Ta_4 cluster on monolayer MoSe2, non-reacted adsorption configuration
functional: rev-vdW-DF2
remark: the same calculation in r2SCAN+rVV10 missed its lab check; rests on an intact structure that is metastable against reacting with the surface; the flat form isn't level
heaped or upright minus flat-lying energy difference: -0.88 eV

Ge, Sn-vacancy complex (Sn_Ge–Va_Ge), lowest formation energy configuration for each q
functional: HSE
thermodynamic transition level ε(-1/-2) relative to the valence band maximum at a hydrostatic volumetric strain of -1.5%: 0.309 eV
thermodynamic transition level ε(-1/-2) relative to the valence band maximum at a hydrostatic volumetric strain of +1.5%: 0.299 eV
(-1/-2) transition level above the valence band maximum under -2% biaxial (001) in-plane strain, for the lowest-energy orientation: 0.275 eV
(-1/-2) transition level above the valence band maximum under +2% biaxial (001) in-plane strain, for the lowest-energy orientation: 0.154 eV
ε(-1/-2) − E_VBM for the lowest-energy orientation under [110] uniaxial stress at -1% strain: 0.231 eV
ε(-1/-2) − E_VBM for the lowest-energy orientation under [110] uniaxial stress at +1% strain: 0.274 eV